Compound & System & Method & Remark & Fracture-surface segregation energy of a substitutional solute relative to bulk NiSi$_2$, solute on the NiSi$_2$ side (negative if bound) [eV] \\
\hline
NiSi$_2$(111) (Si-terminated)/3C-SiC(111) (Si-terminated) CSL interface with S in place of Ni & one solute atom per 1.13 nm², matched at 9:13 surface cells, rotated by 13.9°, SiC strained by 2.9% and 2.9% & r2SCAN meta-GGA & not checked against measurements; an idealized interface, with no sites tried inside the SiC; the conductor would break within itself first & -3.66 \\
Mn in place of Si at the coincident-lattice interface between the Si-terminated (111) face of NiSi$_2$ and the Ti-terminated (111) face of TiN & one solute atom per 0.88 nm², matched at 7:12 surface cells, rotated by 10.9°, TiN strained by -2.8% and -2.8% & r2SCAN meta-GGA & not checked against measurements; an idealized interface, with no sites tried inside the TiN; the conductor would break within itself first & 0.61 \\